DFT results

When GeKNdS4 (P2_1) is calculated with r2SCAN+rVV10, the G-modulus is 16 GPa and the Young's modulus is 40 GPa.
We ran DFT-r2SCAN on AlMoZr (Imma) and found that its G-modulus is 73 GPa and its Young's modulus is 190 GPa.
When Al3Fe4Ga (Pmmm) is calculated with DFT-r2SCAN, the G-modulus is 80 GPa and the Young's modulus is 202 GPa.
When LiSc4O5 (I4/m) is calculated with r2SCAN+rVV10, the G-modulus is 118 GPa and the Young's modulus is 291 GPa.
When Dy2Ga5Ni3 (Ibam) is calculated with DFT-r2SCAN, the G-modulus is 54 GPa and the Young's modulus is 141 GPa.
When Ca5CdO6 (C2/m) is calculated with DFT-r2SCAN, the G-modulus is 75 GPa and the Young's modulus is 186 GPa.
We ran DFT-r2SCAN on BCo6Ta2 (Fm-3m) and found that its G-modulus is 118 GPa and its Young's modulus is 304 GPa.
When AgAl3As2Te2 (Fmm2) is calculated with DFT-r2SCAN, the G-modulus is 28 GPa and the Young's modulus is 72 GPa.